## Sn2BiNbO6 (P4/mmm, #123)
PBE results
formation energy: -1.4 eV/atom

## BeY3PS4 (P-43m)
PET-OMat-S (machine-learned potential) results
formation energy: -1.6 eV/atom